{"formula": "Mg₅Hf₃", "sg": "P4/mmm, #123", "xc": "MS0", "remark": "doubtful: it includes the strain energy of another functional's geometry", "heat of formation [eV per atom]": 0.03}
{"formula": "Cu4Si2Te3Se3", "sg": "P1", "xc": "DFT-LDA", "remark": "doubtful: it includes the strain energy of another functional's geometry", "heat of formation [eV per atom]": -0.02}
{"formula": "MnPtRhPd₆", "sg": "Cm, #8", "xc": "mBEEF", "remark": "not the ground state; doubtful: it includes the strain energy of another functional's geometry", "heat of formation [eV per atom]": -0.16}
{"formula": "Sc₄Rh₃Cu", "sg": "P4/mmm, #123", "xc": "r2SCAN meta-GGA", "heat of formation [eV per atom]": -0.89}
{"formula": "HfZrNi₃", "sg": "Cmc2₁, #36", "xc": "PET-OMat-S (machine-learned potential)", "heat of formation [eV per atom]": -0.42}
{"formula": "La3Zn2Sn2", "sg": "Immm", "xc": "DFT (PBEsol)", "heat of formation [eV per atom]": -0.63}
{"formula": "Pt₂Pd₁₂CdAg", "sg": "I4/mmm, #139", "xc": "MACE-MPA-0 (machine-learned potential)", "heat of formation [eV per atom]": -0.08}
{"formula": "Ga2Sn2Bi", "sg": "P4/mbm", "xc": "DFT-LDA", "heat of formation [eV per atom]": 0.06}
{"formula": "Ca3Ag2", "sg": "P4/mbm", "xc": "PET-OMat-S (machine-learned potential)", "heat of formation [eV per atom]": -0.30}
{"formula": "Ta3V2C5", "sg": "I4/mmm", "xc": "optPBE-vdW", "remark": "doubtful: it includes the strain energy of another functional's geometry", "heat of formation [eV per atom]": -0.58}
{"formula": "MgZnGa", "sg": "P6̄m2, #187", "xc": "PBEsol+D3(BJ)", "remark": "doubtful: it includes the strain energy of another functional's geometry", "heat of formation [eV per atom]": -0.12}
{"formula": "TaFeCo₂As₂", "sg": "Pmc2₁, #26", "xc": "r2SCAN meta-GGA", "heat of formation [eV per atom]": -0.23}
{"formula": "LaY₅P₆", "sg": "C2/m, #12", "xc": "BEEF-vdW", "remark": "doubtful: it includes the strain energy of another functional's geometry", "heat of formation [eV per atom]": -1.64}
{"formula": "Fe₈Ir", "sg": "I4/mmm, #139", "xc": "vdW-DF-C09", "remark": "doubtful: it includes the strain energy of another functional's geometry", "heat of formation [eV per atom]": 0.02}
{"formula": "ScAl₄As₃Se₃", "sg": "Pmm2, #25", "xc": "DFT (PBEsol)", "heat of formation [eV per atom]": -0.63}
{"formula": "Pd₇Sn₈", "sg": "P2/m, #10", "xc": "DFT (PBEsol)", "heat of formation [eV per atom]": -0.52}
{"formula": "Hf₃VN", "sg": "Cmcm, #63", "xc": "r2SCAN+rVV10", "heat of formation [eV per atom]": -0.73}
{"formula": "Ag2CuIn4", "sg": "C2/m", "xc": "DFT-LDA", "remark": "doubtful: it includes the strain energy of another functional's geometry", "heat of formation [eV per atom]": -0.02}
{"formula": "Ti₄Ru₅Ge", "sg": "P4/mmm, #123", "xc": "HSE06 hybrid DFT", "remark": "doubtful: it includes the strain energy of another functional's geometry", "heat of formation [eV per atom]": -0.92}
{"formula": "Mg2Rh3In", "sg": "Cmmm", "xc": "r2SCAN meta-GGA", "heat of formation [eV per atom]": -0.55}
{"formula": "Ru3Co2Rh3", "sg": "Pmm2", "xc": "r2SCAN meta-GGA", "heat of formation [eV per atom]": 0.08}
{"formula": "AlB₂N₂P", "sg": "I4̄m2, #119", "xc": "LAK", "remark": "doubtful: it includes the strain energy of another functional's geometry", "heat of formation [eV per atom]": -0.67}
{"formula": "Cd₄SSe₂Te", "sg": "I4̄2m, #121", "xc": "r2SCAN+D4", "remark": "doubtful: it includes the strain energy of another functional's geometry", "heat of formation [eV per atom]": -0.71}
{"formula": "Ti₆AlGaC", "sg": "F4̄3m, #216", "xc": "DFT (PBEsol)", "heat of formation [eV per atom]": -0.47}
{"formula": "Pb₃SSeTe", "sg": "C2/m, #12", "xc": "r2SCAN+rVV10", "heat of formation [eV per atom]": -0.61}
{"formula": "CdS", "sg": "R3m", "xc": "PET-OMAD-S+D3(BJ) (machine-learned potential)", "heat of formation [eV per atom]": -0.66, "experiment": "CdS (α (hexagonal), P63mc): formation enthalpy = -162 kJ/mol (298 K)"}
{"formula": "Y₆Rh₅Cu", "sg": "Cmmm, #65", "xc": "r2SCAN meta-GGA", "heat of formation [eV per atom]": -0.78}
{"formula": "Pt₈ZnCd₅Al₂", "sg": "Amm2, #38", "xc": "r2SCAN meta-GGA", "heat of formation [eV per atom]": -0.55}
{"formula": "Zr5GaCdIn", "sg": "Ima2", "xc": "PET-OMat-S (machine-learned potential)", "heat of formation [eV per atom]": -0.27}
{"formula": "ScPoBr", "sg": "Pmmn, #59", "xc": "rVV10", "heat of formation [eV per atom]": -1.36}
{"formula": "Cd4HgSeTe4", "sg": "Imm2", "xc": "HSE06 hybrid DFT", "heat of formation [eV per atom]": -0.55}
{"formula": "BeOsSi", "sg": "I4mm, #107", "xc": "DFT (PBEsol)", "heat of formation [eV per atom]": -0.52}